Computed values

At the HSE06 level, In substituting for Sn in Cu10Sn3 (P63/m) (1 in 6) (remark: doubtful: it includes the strain energy of another functional's geometry) shows a substitution energy E_sub of -0.2 eV.